Simulation summary

We ran ωB97M-V/SMD//B3LYP-D4 on aqueous-phase Si–O bond scission in the SiO2 model cluster Si(OSiH3)2F-OSiH3 by H2O with the assistance of F⁻ (associative attack at 1 molar etchant, with 3 more water molecules included explicitly) (remark: this method missed its lab check; in ωB97M-V/SMD it lies below a neighboring minimum, so is no barrier from that side) and found that its Gibbs energy of the third transition state relative to the separated reactants (2 H transfers, 25 °C) is 48.8 kJ/mol.

We ran ωB97M-V/SMD//B3LYP-D4 on the aqueous cleavage of the Si-C bond of Si(OH)3-CH3 (a cluster model of a low-k organosilicate) by acid hydrolysis with H3O⁺ (4 further explicit waters, etchant at 1 mol/L, dissociative path) (remark: this method missed its lab check; no saddle was found, so a constrained structure stands in for it; probably too high, as the hydronium must stay beside the bond) and found that its Gibbs energy of the third transition state relative to the separated reactants (Si-O forms and 2 H transfers, 25 °C) is 143.6 kJ/mol.

When the aqueous cleavage of the Si-N bond of Si(NHSiH3)2(NH2)-NHSiH3 (a cluster model of silicon nitride) by acid hydrolysis with H3O⁺ (3 further explicit waters, etchant at 1 mol/L, associative path) is calculated with ωB97M-V/SMD//B3LYP-D4 (remark: this method missed its lab check; in ωB97M-V/SMD it lies below a neighboring minimum, so is no barrier from that side), the Gibbs energy of the third transition state relative to the separated reactants (2 H transfers, 25 °C) is 16.4 kJ/mol.

We ran PBE0-D3(BJ)/SMD//B3LYP-D4 on the aqueous reaction SiF3-NHSiH3 + OH⁻ (Si–N scission, SiN_x cluster model) (associative attack at 1 molar etchant, with 2 more water molecules included explicitly) (remark: this method missed its lab check; in ωB97M-V/SMD it lies below a neighboring minimum, so is no barrier from that side) and found that its Gibbs energy of the third transition state relative to the separated reactants (Si-N breaks and H transfer, 25 °C) is -29.6 kJ/mol.

When Sn–O bond cleavage in Sn(CH3)2(OH)-OSn(OH)2CH3 (tin-oxo photoresist cluster model) by HF in aqueous solution (pathway with the entering group first bound to the metal, at 1 M etchant with 3 more explicit waters) is calculated with ωB97M-V/C-PCM//B3LYP-D4 (remark: this method missed its lab check; no saddle was found, so a constrained structure stands in for it; includes the metal's uptake of water; the metal may hold too few waters; forms with a further bridge, which can be much lower, were left out), the Gibbs energy of the third transition state relative to the separated reactants (Sn-O forms and Sn-O breaks, 25 °C) is -11.4 kJ/mol.

When the breaking of the In-P bond in a cluster model of InP, In(OH)2(H2O)-PH2, on reaction with HBr in the aqueous phase (3 extra explicit H2O, [preassociated etchant] = 1 M, via initial coordination of the entering group to the metal) is calculated with ωB97M-V/C-PCM//B3LYP-D4 (remark: this method missed its lab check; in ωB97M-V/SMD it lies below a neighboring minimum, so is no barrier from that side; includes the metal's uptake of water; the metal may hold too few waters), the Gibbs energy of the third transition state relative to the separated reactants (In-P breaks, 25 °C) is -53.1 kJ/mol.

When the HO2⁻-mediated scission of Ta-N in TaO(OH)2-NHTaO(OH)2 (oxidised-surface cluster model of Ta nitride) in water, without breaking the O-O bond of HO2⁻ (pathway with the entering group first bound to the metal, at 1 M etchant with 3 more explicit waters) is calculated with LC-ωPBE-D3(BJ)/SMD//B3LYP-D4 (remark: this method missed its lab check; in ωB97M-V/SMD it lies below a neighboring minimum, so is no barrier from that side; includes the metal's uptake of water; the metal may hold too few waters; forms with a further bridge, which can be much lower, were left out), the Gibbs energy of the third transition state relative to the separated reactants (H transfer, 25 °C) is -200.0 kJ/mol.

When the H3O⁺-promoted hydrolysis of the Si–N bond of the Si3N4 model cluster SiF3-N(SiH3)2 in water (associative attack at 1 molar etchant, with 2 more water molecules included explicitly) is calculated with DLPNO-CCSD(T)/CBS//B3LYP-D4 plus ωB97M-V/SMD solvation (remark: this method missed its lab check; in ωB97M-V/SMD it lies below a neighboring minimum, so is no barrier from that side), the Gibbs energy of the third transition state relative to the separated reactants (H transfer, 25 °C) is 41.7 kJ/mol.

We ran PBE0-D3(BJ)/SMD//B3LYP-D4 on the bond-cleaving attack of water, assisted by H3PO4, on the Si–O bond of the SiON cluster model Si(NH2)(OH)2-OSiH3 in the aqueous phase (associative attack at 1 molar etchant, with 3 more water molecules included explicitly) (remark: this method missed its lab check; no saddle was found, so a constrained structure stands in for it) and found that its Gibbs energy of the third transition state relative to the separated reactants (Si-O breaks and H transfer, 25 °C) is 30.8 kJ/mol.

We ran LC-ωPBE-D3(BJ)/SMD//B3LYP-D4 on aqueous OH⁻ attack on the Si-H bond of the silicon native oxide model cluster Si(OSiH3)2(SiH3)-H in the presence of N(CH3)4⁺ (with 3 extra water molecules treated explicitly, 1 mol L⁻¹ preassembled etchant, via an associative pathway) (remark: this method missed its lab check; in ωB97M-V/SMD it lies below a neighboring minimum, so is no barrier from that side) and found that its Gibbs energy of the third transition state relative to the separated reactants (H transfer, 25 °C) is 7.5 kJ/mol.

When the aqueous reaction of water with the SiO2 model cluster Si(OSiH3)F2-OSiH3 that breaks the Si–O bond (associative route in pure H₂O, 2 explicit waters in addition to the reactants) is calculated with PBE0-D3(BJ)/SMD//B3LYP-D4 (remark: this method missed its lab check; in ωB97M-V/SMD it lies below a neighboring minimum, so is no barrier from that side), the Gibbs energy of the third transition state relative to the separated reactants (H transfer, 25 °C) is 42.2 kJ/mol and the Gibbs energy of the fourth transition state relative to the separated reactants (Si-O breaks, 25 °C) is 48.4 kJ/mol.

We ran LC-ωPBE-D3(BJ)/SMD//B3LYP-D4 on the cleavage of the Si-N bond in Si(NH2)2(OH)-NHSiH3 (a Si3N4 model cluster) by aqueous F⁻ (associative attack at 1 molar etchant, with 6 more water molecules included explicitly) (remark: this method missed its lab check; in ωB97M-V/SMD it lies below a neighboring minimum, so is no barrier from that side) and found that its Gibbs energy of the third transition state relative to the separated reactants (Si-N breaks and H transfer, 25 °C) is 39.2 kJ/mol.

We ran ωB97M-V/SMD//B3LYP-D4 on the aqueous cleavage of the Si-Si bond of SiF3-Si(SiH3)(GeH3)2 (a cluster model of SiGe) by HF2⁻ (3 further explicit waters, etchant at 1 mol/L, associative path) (remark: this method missed its lab check; the vibrations don't confirm a saddle) and found that its Gibbs energy of the third transition state relative to the separated reactants (Si-Si breaks, 25 °C) is 15.9 kJ/mol.